Simulation summary

With r²SCAN, we obtain for MgAl2O4 (Pnma) a per-atom electron population of the occupied Al(3p) states of 0.7, an Al 3p-band center vs. VBM (occupied states) of -3.78 eV, a per-atom electron population of the occupied O(2p) states of 5.3 and an O 2p-band center vs. VBM (occupied states) of -2.56 eV.

With r²SCAN, we obtain for Ba$_{3}$PdAg (Cmcm) a ΔH$_{f}$ of -0.34 eV/atom.